| crystal | case | method | result |
|---|---|---|---|
| intermediate complex in the ligand exchange MoO$_{2}$Br$_{2}$ + TiCl$_{4}$ → MoO$_{2}$BrCl + TiBrCl$_{3}$ in the gas phase | singlet state, after bond formation but before bond cleavage | ωB97X-D3(BJ) | Ti–Br distance (bond formed in the reaction) 2.57 Å; Mayer bond order of the Ti–Br bond formed in the reaction 0.64 |
| the gas-phase insertion TiBr4 + SiHCl → Ti(SiHBrCl)Br3 | - | ωB97X-D3(BJ) | bond length r(Ti–Br) (reactant 1, reacting bond) 2.30 Å; Mayer bond order of the reacting Ti-Br bond in the first reactant 1.24; Hirshfeld charge of Ti in the first reactant 0.30 e |